Simulation summary

formula	space group	system	functional	calculated electronic band gap [eV]
Sc$_{3}$Y$_{2}$GaN$_{6}$	#187	-	OFR2	1.28
SrCa3Ge4	Cm	+2% uniaxial strain along [100]	DFT-LDA	0.00
Cd$_{2}$HgZnSe$_{4}$	#156	-	r²SCAN+D3(BJ)	0.53
PtAlPb	F-43m	-	HSE06 hybrid DFT	0.00